Simulation summary

DFT (PBEsol) predicts that the (001) face of Mg₅In₆Ga in Immm, orthorhombic (6.7 Å film) has an electron work function of 4.00 eV.

PET-OMat-S (machine-learned potential) gives Ag4In5 in C2/m an E_f of 0.00 eV atom⁻¹.